We ran PBEsol on MgPbSn2Te4 [Cmmm, No. 65] and found that its atomic volume is 30 Å3/atom. When Zr2NiSi3 [P63/mmc, No. 194] is calculated with SevenNet-0 (machine-learned potential), the atomic volume is 15 Å3/atom. We ran LDA on LaOs2In2B [P4/mmm, No. 123] and found that its D(E) averaged from about 0.2 eV below to about 0.2 eV above E_F is 0.354 states/eV per atom. We ran MACE-MPA-0 (machine-learned potential) on TiNi6Sb [P4/mmm, No. 123] and found that its atomic volume is 12 Å3/atom. When TiZrSnS6 [R3, No. 146] (at the lattice parameters of TiVSnS6) is calculated with LDA (remark: doubtful: the gap is so narrow that the bands may be crossed or inverted), the computed direct gap E_g,dir is 0.558 eV. When C6H16O14 [P-1, No. 2] (pressure: 1 GPa) is calculated with evGW0@r2SCAN, the computed band-gap energy is 8.3 eV. We ran PET-OMAD-S (machine-learned potential) on Ta7Au6 [R-3m, No. 166] and found that its atomic volume is 17 Å3/atom. We ran PET-MAD-S 1.6 (machine-learned potential) on ZrTi3Bi2P2 [P3m1, No. 156] and found that its G_VRH is 64.65 GPa, its modulus of elasticity (Hill average) is 161.0 GPa, its C11 is 172.3 GPa, its C12 is 62.91 GPa, its C13 is 76.40 GPa and its C33 is 172.1 GPa. We ran PBEsol on LiMgPdSn-type CrFeCoGe and found that its bulk modulus is 242 GPa. We ran r²SCAN on Zr2ZnAl [Pmmm] and found that its atomic volume is 19 Å3/atom. We ran r²SCAN on KNp2S6 [Immm, No. 71] and found that its computed band-gap energy is 0.0 eV. We ran SCC-DFTB+LJ (tight binding) on C10H18 [P21/c, No. 14] (pressure: 1.5 GPa) and found that its CBM effective mass is 1.82 mₑ. We ran MACE-MPA-0 (machine-learned potential) on BaCa2Cu2Al2 [R-3m, No. 166] (remark: doubtful: it relaxed to a cell whose proportions differ from the given one's by over 8%) and found that its enthalpy of formation is -0.1 eV per atom. When lithium metasilicate [Cmc21, No. 36] is calculated with PBEsol, the enthalpy of formation is -2.6 eV per atom. In the lab, it shows a formation enthalpy of -1649.5 kJ/mol (single crystal, 298.15 K). When Ca2Ag2GaSn3 [Cm, No. 8] (pressure: 0.5 GPa) is calculated with SG4, the D(E) averaged from about 0.2 eV below to about 0.2 eV above E_F is 0.396 states/eV per atom. We ran PBEsol on NiSbO2 [C2221, No. 20] (without spin polarization) and found that its atomic volume is 13 Å3/atom. When HfSnSe4 [C2/m, No. 12] (at the lattice parameters of HfSnS4) is calculated with r2SCAN+D3(BJ), the average nearest-neighbor distance is 2.634 angstrom and the mean Se-site bond distance (CN = 3) is 2.648 angstrom. When Ca4RhSn3 [Pmm2, No. 25] is calculated with PBEsol (remark: doubtful: it relaxed to a cell whose proportions differ from the given one's by over 8%), the atomic volume is 28 Å3/atom. When NiCo2HfO6 [R3] (+2.4% biaxial strain in the (0001) plane) is calculated with HISS, the CBM effective mass is 1.30 mₑ. When ZrNbC2 [P-6m2, No. 187] (pressure: 5 GPa) is calculated with r²SCAN, the lattice parameter a is 3.203 angstrom, the cell length c is 5.327 angstrom, the mass per unit volume is 7.303 g/cm³ and the average nearest-neighbor distance is 2.259 angstrom. We ran HSE06 on MgHgZn2Te4 [Amm2] (+1% biaxial strain in the (010) plane) and found that its computed band-gap energy is 1.3 eV. We ran PET-OMat-S (machine-learned potential) on Sc3Se2S2 [C2/m, No. 12] (under uniaxial strain of +1% in the [010] direction) and found that its atomic volume is 23 Å3/atom. When Pt2Al3 [P-3m1, No. 164] (shear strain of +1.5% between the [0001] and [1-100] directions) is calculated with HSE03, the D(E) averaged from about 0.2 eV below to about 0.2 eV above E_F is 0.157 states/eV per atom. We ran PBEsol on ordered Sn0.2Ge0.7Si0.1 [Cm, No. 8] and found that its enthalpy of formation is 0.0 eV per atom. We ran PBEsol+DMFT on MoVS3Se [Pm] (on the lattice of HfVS3Se) and found that its largest persistent d-electron local moment in the paramagnet is 0.466 μB, its highest instantaneous on-site magnetic moment of the d electrons is 1.835 μB and its quasiparticle mass enhancement is 1.284. We ran HSE06 on NiVO4 [C2/m, No. 12] (uniaxial ε_[010] = +3%, ε_⊥ = 0) (remark: doubtful) and found that its computed band-gap energy is 1.0 eV. When Ag2CdSnSSe3 [Aem2, No. 39] is calculated with HSE12s, the computed band-gap energy is 0.3 eV. We ran PBEsol+DMFT on VAl2Fe [Cccm] and found that its largest persistent d-electron local moment in the paramagnet is 1.115 μB, its highest instantaneous on-site magnetic moment of the d electrons is 2.059 μB and its quasiparticle mass enhancement is 2.103. When V3Ta2Al [P4/mmm, No. 123] is calculated with r²SCAN, the enthalpy of formation is -0.1 eV per atom. When Cs2FeBrF6 [I4/mmm, No. 139] (AFM, alternating (101) planes) is calculated with LDA+U, the net spin moment is 0.0 μ_B/atom. When Ag2GeTe3 [Cmc21, No. 36] (ε_biax = -1.5% in the (100) plane) is calculated with HSE06, the computed band-gap energy is 0.8 eV. As measured, unstrained Ag2GeTe3 (phase not stated) has a band gap of 0.25 eV (thermal gap, transport). We ran MACE-MPA-0+D3(BJ) (machine-learned potential) on MgSn5O6 [P4mm, No. 99] (ε_biax = -1% in the (001) plane) and found that its strain energy E_s is 1.673 meV per atom and its average in-plane stress (σ_xx + σ_yy)/2 (tensile > 0) is -1.525 GPa.